First-principles data

compound	case	functional	remark	result
(101)-oriented alpha-cristobalite SiO₂ with 4.9 Q3 Si-OH surface sites per nm²	band of the skeletal bend at N bonded to two C and Mo (mixed with the Mo-N stretch of N bonded to two C and Mo; one mode per cell) at the reacting site after the step O-H* + Mo(NtBu)2(NMe2)2 → O-Mo(NtBu)2(NMe2)* + HNMe2, 1.6 nm² cell	GGA-PBEsol	not checked against measurements; the product may have lower forms	out-of-plane IR intensity per cell 0.5 km/mol
β-Si3N4(0001) with 6.0 NH2 and 6.0 NH per nm²	band of the symmetric N-H stretch of weakly hydrogen-bonded NH2 bonded to Si (2 modes per cell) at the reacting site after the step N-H* + HfBr4 → N-HfBr3* + HBr, 1.5 nm² cell	GGA-PBEsol	not checked against measurements; the product may have lower forms; rough, from few k-points	IR intensity per cell summed over both in-plane directions 790 km/mol